Simulation summary

MoSi₂ (#139), interstitial tin (Snᵢ) diffusion | PBEsol on r²SCAN geometries (remark: not checked against measurements; may not be converged with the cell's size; a lower, disordered structure isn't counted) | solution energy at the highest saddle (against bulk Sn) 9.66 eV
WSi2 (I4/mmm), Mo migration by the interstitial mechanism | r2SCAN (remark: not checked against measurements; may not be converged with the cell's size) | solution energy at the highest saddle (against bulk Mo) 9.71 eV
Ta (#136), interstitial silicon (Siᵢ) diffusion | PBEsol on r²SCAN geometries (remark: not checked against measurements) | solution energy at the highest saddle (against bulk Si) 2.24 eV